Computed values

compound; system; functional; remark; ⁶⁷Zn quadrupolar coupling constant C_Q [MHz]
amorphous InGaZnO4 (cooled at 270 K/ps); Zn atom (bonded to 4 O at 1.92 to 2.17 Å), defect-free, quenched sample 1; r2SCAN with semicore states; "such values missed their lab check; a learned potential made the glass"; 28.8